Computed values

amorphous InGaZnO4, O atom (neighbours Ga at 1.90 Å (which has 4 O), Zn at 2.05 Å (4 O), In at 2.16 Å (5 O), In at 2.30 Å (6 O)), pristine, quenched model 3, 1 eV broadening, energies calibrated against the measured ZnO peak by r2SCAN with half a core hole (remark: such values missed their lab check; a learned potential made the glass) → O K-edge absorption threshold (taken at a cross-section of 0.25 Mb) 531.97 eV, center of mass of the O K-edge XAS spectrum between 528 and 548 eV 538.71 eV, location of the 1st of 3 maxima in the O K-edge absorption cross-section 534.5 eV, energy of the 2nd of 3 maxima in the oxygen K-edge X-ray absorption spectrum 539.9 eV, energy of the 3rd of 3 absorption maxima at the oxygen K edge 545.1 eV